Computed values

HSE predicts that Pb2O3 in R-3 has a calculated lowest direct bandgap of 3.07 eV, a bandgap calculated with spin–orbit coupling (SOC) of 2.58 eV and a calculated direct band gap with SOC of 3.01 eV.

r²SCAN+rVV10 gives orthorhombic ordered Hf₀.₂₅Zr₀.₇₅Bi in Pmmn a volume per atom of 25 Å^3/atom.

r²SCAN+U+rVV10 shifted to the HSE06 gap predicts that rhombohedral Cs₃ZnMn₂Cl₉ in R3m has a direct absorption onset at α = 1 μm⁻¹ of 4.85 eV, a calculated absorption threshold measured from the band-gap energy of 0.29 eV, a direct absorption onset at α = 10 μm⁻¹ of 5.80 eV, a direct absorption coefficient at 589 nm of 0.00 per μm and an ideal PCE at 0.5 μm absorber thickness (direct transitions only) of 0.0 %.

r²SCAN gives hexagonal Mn₄ZnSiC₂ in P6̄m2 an elastic stiffness C11 of 291 GPa, an elastic stiffness C12 of 109 GPa, an elastic stiffness C13 of 101 GPa, an elastic stiffness C33 of 314 GPa and an elastic stiffness C44 of 75.2 GPa.